| Formula | Space group | System | Method | Remark | Result |
|---|---|---|---|---|---|
| beta-Si3N4 | P63/m, no. 176 | Ge_Si center, charge -2, atom: N with 2 Si at 1.69 Å and 1 Ge at 2.01 Å, 1.8 Å from the defect | HSE06 ΔSCF on r2SCAN geometries | such values missed their lab check | N 1s binding energy shift with respect to the corresponding site in the pristine bulk -2.14 eV; N 1s XPS chemical shift vs. the mean of all nitrogen sites in the defect-free crystal -2.04 eV |
| an SnS-type monolayer of GeS | - | at +4% strain along the armchair axis with the other axis held, relaxed from a polar start | LDA | not checked against measurements | length of the armchair lattice vector 4.123 Å; lattice constant along the zigzag direction 3.715 Å; thickness t between the top and bottom planes of atoms 2.44 Å; cation off-centering along the armchair direction 0.417 Å; in-plane dipole moment per unit area (2D polarization) 408 pC/m; Z_eff per metal atom over its polar displacement 4.7 e |
| monoclinic HfO2 | P21/c | Sn on Hf's site next to interstitial H, charge 0, spin 1/2, about C1 symmetry, nucleus: O with 3 Hf at 2.12 to 2.20 Å and 1 Sn at 2.24 Å, 2.24 Å from the atom with the most spin | DD-PBE0 on HSE06 geometries | this charge is never the stable one | a_iso(¹⁷O) -104 MHz; anisotropic ¹⁷O hyperfine coupling constant b (A∥ = a + 2b) -13.2 MHz; CQ(¹⁷O) -1.10 MHz; N↑ − N↓ in the atom's Voronoi cell 0.097 electrons |
| amorphous InGaZnO4 of low density (5.53 g/cm³) | - | O atom (bonded to 1 In, 1 Ga and 1 Zn at 1.82 to 2.26 Å), defect-free, quenched sample 2 | r2SCAN | such values missed their lab check; a learned potential made the glass | ¹⁷O quadrupole coupling C_Q (eQV_zz/h) 4.76 MHz; electric field gradient asymmetry parameter 0.36 |
| reaction AlH3(N(CH3)3)* → AlH3* + N(CH3)3* on Al-terminated θ-CuAl2(001) precovered with 1.1 acac per nm² | - | 1.83 nm² cell, acac: acetylacetonate | harmonic transition-state theory on RPBE//rev-vdW-DF2 | only an estimate, as no saddle converged; may be too fast, as any rise to the separated fragments isn't counted | log10 kf(200 °C) in s⁻¹ 7.0; log10 kf(300 °C) in s⁻¹ 8.1; log10 kf(400 °C) in s⁻¹ 8.9; common logarithm of the reaction probability per surface collision from the gas phase at 300 °C, layer blocking not included -3.5 |
| amorphous SiO2 with 4.1 Si-CH3 per nm² | - | band of the rock of CH3 bonded to Si (the lower in wavenumber of 2 such; 2 modes per cell), 1.5 nm² cell | r2SCAN+rVV10 | such values missed their lab check in r2SCAN+rVV10; one small patch, and a learned potential made the glass | mean harmonic wavenumber weighted by IR intensity 729 cm⁻¹; harmonic wavenumber ν̃ of the deuterated analogue (D instead of H) 572 cm⁻¹ |
| bare C54 TiSi2(001) surface | - | reaction Hf(OtBu)4 → Hf(OtBu)3* + OtBu* (Hf(OtBu)4 = tetrakis(tert-butoxo)hafnium), 10 Pa gas pressure, 1.57 nm² cell | transition-state theory on rev-vdW-DF2//r2SCAN+rVV10 | this method missed its lab check on sticking probabilities; the saddle may be that of another motion; the slab has a lower form | log10 of the first-order rate constant for reaction of the adsorbed species, in s⁻¹, at 250 °C 7.2 |
| cyclic C(CC)CHCHC(CH)CHCH adsorbed on the Ru(0001) surface | - | - | RPBE//rev-vdW-DF2 | the same calculation in rev-vdW-DF2 missed its lab check | energy of formation from CH4(g) and H2(g) 11.96 eV |
| otherwise Cl-passivated Si(001)-2×1 surface | - | reaction AsH3(g) → AsH2* + H* (dissociative adsorption) at the two atoms of one dimer (bare Si and bare Si), periodic surface cell, 2.36 nm² | rev-vdW-DF2//r2SCAN+rVV10 | not checked against measurements | adsorption energy before reaction (negative if bound) -1.05 eV; overall reaction energy, from the separated reactants to the product -2.43 eV |
| isolated neutral Cl–Re atom pair | - | head-on approach along the lowest potential curve found, at the stated c.m. energy | scalar-relativistic ωB97M-V | not checked against measurements | minimum internuclear distance at a collision energy of 300 eV 0.828 Å; minimum internuclear distance at a collision energy of 1000 eV 0.592 Å; minimum internuclear distance at a collision energy of 3000 eV 0.4191 Å |
| the gas-phase dissociative electron attachment e⁻ + RuO2Cl2 → RuOCl2 + O⁻ | - | - | ωB97M-V//ωB97X-D3(BJ) | not checked against measurements; unsure, as CCSD(T) disagrees; a ground state's spin is unsure | 0 K thermochemical threshold energy 1.91 eV |
| zinc-blende InP | F-43m | Ag on In's site, charge -2, no free-carrier scattering, 1e20 defects/cm³ | HSE06 (partly with r2SCAN force constants) + T-matrix and Boltzmann transport | the same calculation in r2SCAN missed its lab check on dopants that give free carriers; the defect's scattering is probably a little low; the change in the bonds probably reaches beyond the atoms calculated | average phonon-defect relaxation rate 1/τ at 0.5 THz, force-constant change only 0.027 ns⁻¹; average phonon-defect relaxation rate 1/τ at 1 THz, force-constant change only 0.76 ns⁻¹; average phonon-defect relaxation rate 1/τ at 1.5 THz, force-constant change only 27 ns⁻¹; average phonon-defect relaxation rate 1/τ at 2 THz, force-constant change only 48 ns⁻¹; average phonon-defect relaxation rate 1/τ at 3 THz, force-constant change only 45 ns⁻¹ |
| La3HfSb5 | P63/mcm, no. 193 | cell and coordinates from the r²SCAN meta-GGA | LAK + Boltzmann transport with a constant relaxation time | the same calculation in r2SCAN missed its lab check on Hall coefficients for a constant mean free path; without dispersion, so weakly bound layers or chains may lie too far apart; may not be converged; so anisotropic that a polycrystal's value can lie far from the mean | ordinary low-field Hall coefficient RH for B ∥ a at 295 K (negative for electrons) 10.2 ×10⁻¹⁰ m³/C; normal Hall coefficient at 295 K in a weak magnetic field parallel to c (negative for n-type conduction) 4.13 ×10⁻¹⁰ m³/C; direction-averaged ordinary low-field Hall coefficient RH at 295 K (negative for electrons) 8.18 ×10⁻¹⁰ m³/C |
| reaction Ir(EtCp)(CO)2* + O* → Ir(EtCp)(CO)* + CO2* on Ir(111) | - | - | rev-vdW-DF2 | this method missed its lab check; only an estimate, as no saddle converged | activation barrier with respect to the separately adsorbed reactants 0.64 eV |
| gaseous PtCl3⁻ | - | singlet, anion of: platinum trichloride | r2SCAN-D4//ωB97X-D3(BJ) | - | electronic energy of the triplet state with respect to the singlet state 0.29 eV |
| splitting of the SiH2-Si bond by HF at a (100)-type edge atom of a water-solvated ten-atom silicon cage with dangling bonds saturated by hydrogen | - | 3 extra explicit H2O, [etchant] = 1 M, direct route, no adduct | ωB97M-V/SMD//B3LYP-D4 | this method missed its lab check | Gibbs free energy of activation ΔG‡ at 25 °C for the greatest climb from the reactants or any previously reached minimum 108.4 kJ mol⁻¹; common logarithm of the transition-state theory (TST) rate per bond per second in 1 molar etchant at 25 °C -6.2; log10 k_Eyring (second order, per bond, k in L mol⁻¹ s⁻¹, dilute limit, 25 °C) -6.2 |
| gaseous ZrMe(OMe) | - | name: methoxo(methyl)zirconium | B2GP-PLYP-D3(BJ)//ωB97X-D3(BJ) | not checked against measurements; a ground state's spin is unsure; spin-contaminated | VEA 0.48 eV; adiabatic electron affinity EA_ad 0.61 eV |
| Nb(110) with 0.8 Cl per nm² on its terrace | - | etch step *NbOCl2 + *Cl → NbOCl3(g) (the Nb is an adatom, and takes Cl from the terrace), 1.23 nm² cell | r2SCAN+rVV10 | - | Bader atomic charge of the reacting chlorine atom in the transition-state structure -0.75 e |
| gaseous MoO2Cl(OEt)⁻ | - | doublet, anion of: chloro(ethoxo)dioxomolybdenum | ωB97X-D3(BJ) | - | zero-point vibrational energy (ZPVE) 2.107 eV |
| elementary step AlH(CH3)2Br* → AlH(CH3)2* + Br* at the Al/Sc-terminated (111) surface of Al3Sc | - | - | RPBE//rev-vdW-DF2 | this method puts whole depositions too far uphill | ΔE_rxn (species adsorbed separately) -0.11 eV |
| tetragonal (P42/nmc) ZrO2 with Y on 6.25% of the cation sites and compensating vacancies on 1.56% of the O sites | - | clamped to the polar phase's (001) plane at 0% biaxial strain, in its own lowest orientation, one quasi-random Zr30Y2O63 cell | HSE06 on r2SCAN+rVV10 geometries | not checked against measurements | theoretical band gap (counting any defect levels) 5.60 eV |
| (338)[1-10] symmetric tilt grain boundary in C11b WSi2 | - | - | r2SCAN + Landauer transport | this method missed its lab check on pure metals' clean boundaries; a lower structure may exist; sensitive to the cell, as the crystal has few channels; may not be converged | specific resistance 20.4 fΩ m²; mean reflection coefficient for electrons 75.6 %; Landauer conductance per unit cross-sectional area 0.03706 ×10¹⁵ S/m² |
| SiCl4 on unpassivated TiN(100) | - | coverage 0.86 per nm², reacted: split into SiCl3 (on Ti) and Cl (on Ti), 1 Si-Cl bond opened | r2SCAN+rVV10 | this method missed its lab check; other products may be lower | reactive adsorption energy E_ads vs. gas-phase adsorbate (more negative = stronger binding) -2.68 eV |
| clean W(110) | - | reaction MoO2Cl2 → MoO2Cl2* (between the inhibitors) at a full inhibitor layer of pyridine (bound by pyridine → C5H4N* + ½ H2; 4.7 per nm²), simulation cell cross-section 1.48 nm² | rev-vdW-DF2//r2SCAN+rVV10 | not checked against measurements; the adsorbed precursor is ionized, so this holds only at about one per cell; the inhibitors move aside, over an unknown barrier; the top may be a constrained point on the way into the layer | energy barrier with respect to the adsorbed state 0.57 eV |